rev-vdW-DF2 predicts that the reaction Mo(N(CH3)2)4(NH2)* → Mo(N(CH3)2)3(NH2)* + N(CH3)2* on Mo/N-terminated β-Mo2N(001) (remark: this method puts whole depositions too far uphill) has a ΔE_r (each adsorbed species calculated separately) of -1.02 eV. optB88-vdW//rev-vdW-DF2 predicts that splitting of chemisorbed AlHF into adsorbed AlH and a fluorine adatom on Al-terminated Al3Ti(110) (remark: this method puts whole depositions too far uphill) has a ΔE_r (each adsorbed species calculated separately) of 0.44 eV.